DFT results

* Si(001)–SiO<sub>2</sub> interface, Si atom (bonded to 1 S at 2.12 Å and 3 Si at 2.33 to 2.40 Å; bonded to the added S; 0.8 Å into the Si from the interface) at a Si dangling bond (backed by three Si, a model of the Pb1 centre) with added SH (charge 0; 0.4 Å into the amorphous SiO2 from the interface) in a stack: DFT-HSE06 (remark: one small model of the interface) Si IAO charge (ground state) 0.10 e
* HfO<sub>2</sub>/nitrided SiO<sub>2</sub> bilayer on a (001)-oriented silicon substrate, Si atom (bonded to 3 Si at 2.35 to 2.40 Å; 0.0 Å from the defect's centre; 0.5 Å into the Si from the Si/SiO2 interface at the channel's lower face) at a Si dangling bond (backed by three Si) (charge 0; spin moment 1 μB; 0.5 Å into the Si from the Si/SiO2 interface at the channel's lower face) in a stack: DFT-HSE06 (remark: one small model of the interface) Si IAO charge (ground state) -0.03 e